crystal	space group	system	functional	lowest optical phonon frequency at Γ (imaginary shown as negative) [cm⁻¹]
Cl1 H2 Hg1 N1	Pmma, #51	uniaxial strain ∥ [010]: -1%	r2SCAN+D3(BJ)	45.66